- TeS (P1, #1), holes: r²SCAN+SOC (remark: The undoped crystal's own electrons and holes change the coefficient by 10 μV/K or more up to 10¹⁸ per cm³ at 900 K, and the second set's often at heavier doping and lower temperature too. Those values hang on the gap, and on giving electrons and holes the same relaxation time. r2SCAN usually makes a gap too narrow. HSE06 gives these bands a gap of 1.33 eV) S (300 K, doping 1e+18 cm⁻³) 498 μV/K, S (300 K, doping 1e+19 cm⁻³) 309 μV/K, S (300 K, doping 1e+20 cm⁻³) 164 μV/K, S (300 K, doping 1e+21 cm⁻³) 53 μV/K
- quartz-type boron orthophosphate (P3₁21, #152), holes: HSE06+SOC S (300 K, doping 1e+18 cm⁻³) 750 μV/K, S (300 K, doping 1e+19 cm⁻³) 552 μV/K, S (300 K, doping 1e+20 cm⁻³) 357 μV/K, S (300 K, doping 1e+21 cm⁻³) 179 μV/K
- Na₃BiO₄ (P2/c, #13), electrons: r²SCAN+SOC S (300 K, doping 1e+18 cm⁻³) -383 μV/K, S (300 K, doping 1e+19 cm⁻³) -194 μV/K, S (300 K, doping 1e+20 cm⁻³) -61 μV/K
- Zn3O(SO4)2 (P21/m), holes: r²SCAN+SOC S (300 K, doping 1e+18 cm⁻³) 618 μV/K, S (300 K, doping 1e+19 cm⁻³) 420 μV/K, S (300 K, doping 1e+20 cm⁻³) 229 μV/K, S (300 K, doping 1e+21 cm⁻³) 72 μV/K
- magnesium monosulfide (R3m, #160), electrons: r²SCAN+SOC S (300 K, doping 1e+18 cm⁻³) -330 μV/K, S (300 K, doping 1e+19 cm⁻³) -149 μV/K, S (300 K, doping 1e+20 cm⁻³) -41 μV/K
- NiP₂Se₆ (C2, #5), electrons: r²SCAN+SOC (remark: The undoped crystal's own electrons and holes change the coefficient by 10 μV/K or more up to 10¹⁹ per cm³ at 300 K, up to 10²⁰ at 600 K and up to 10²¹ at 900 K, and the second set's often at heavier doping and lower temperature too. Those values hang on the gap, and on giving electrons and holes the same relaxation time. r2SCAN usually makes a gap too narrow. HSE06 gives these bands a gap of 0.56 eV) S (300 K, doping 1e+18 cm⁻³) -139 μV/K, S (300 K, doping 1e+19 cm⁻³) -411 μV/K, S (300 K, doping 1e+20 cm⁻³) -239 μV/K, S (300 K, doping 1e+21 cm⁻³) -84 μV/K
- K₂PbP₄O₁₂ (I4̄, #82), electrons: r²SCAN+SOC S (300 K, doping 1e+18 cm⁻³) -605 μV/K, S (300 K, doping 1e+19 cm⁻³) -407 μV/K, S (300 K, doping 1e+20 cm⁻³) -214 μV/K, S (300 K, doping 1e+21 cm⁻³) -59 μV/K
- Ag₂Mg₂TeO₆ (C2/m, #12), holes: r²SCAN+SOC S (300 K, doping 1e+18 cm⁻³) 606 μV/K, S (300 K, doping 1e+19 cm⁻³) 408 μV/K, S (300 K, doping 1e+20 cm⁻³) 216 μV/K, S (300 K, doping 1e+21 cm⁻³) 67 μV/K